Computed values

Crystal, Functional, Local spin moment on Cu [μB]
BiCu3O8Se2Cl francisite, r2SCAN+rVV10, 0.68